Computed values

Compound; Case; Theory; Remark; Total binding energy of the two coadsorbed reactants relative to the free molecules and surface (negative if bound) [eV]; Relative energy of the adsorbed product state (separated reactants = 0) [eV]
amorphous SiO2 surface bearing 1.4 free OH groups per square nanometer; "etch step (*O)2SiF2 + HF(g) + H2O(g) → (*O)SiF3 + *OH + H2O(g) (HF breaking the Si-O back bond, with H2O as the proton's relay; once the site has reacted with 1 HF), at the Si that starts bonded to F at 1.58, F at 1.58, O at 1.59 and O at 1.61 Å, whose 1.61 Å bond breaks, 1.45 nm² cell"; RPBE//r2SCAN+rVV10; "not checked against measurements; one patch of a glass that a learned potential made; one site of one small amorphous model; the surface is metastable, as it has a lower form"; -0.64; -0.80